DFT-r2SCAN gives the lanthanum scandium aluminum oxide La2ScAlO6 (space group C2/m) a D_calc of 6.14 g/cm³ and an atomisation energy per atom of 6.96 eV atom⁻¹.